Q: What does DFT (r2SCAN) give for Mg8Au2Sn (Cm, no. 8)?
A: The plasma frequency is 4.71 eV, the root mean square (RMS) electron velocity on the Fermi surface is 7.58 ×10⁵ m/s, the interconnect figure of merit ρλ is 18.3 ×10⁻¹⁶ Ω m², the minimum plasma energy ħω_p is 4.32 eV, the Drude plasma energy (maximum over directions) is 5.02 eV and the product of resistivity and electron mean free path along the most favourable axis is 16.4 ×10⁻¹⁶ Ω m².

Task: estimate the DFT (r2SCAN) result for V5W4Fe (P4/mmm, no. 123).
Answer: net magnetization 0.0 μ_B/atom

Task: estimate the hybrid DFT (HSE06) result for C13H9N3O6S4 (P-1, no. 2).
Answer: calculated band gap 0.9 eV

Q: What does hybrid DFT (HSE06) give for SrLaCoO4 (Cmcm, no. 63)?
A: The calculated direct band gap is 2.56 eV, the calculated E_g^SOC is 2.56 eV and the calculated spin-orbit-corrected direct band-gap energy is 2.56 eV.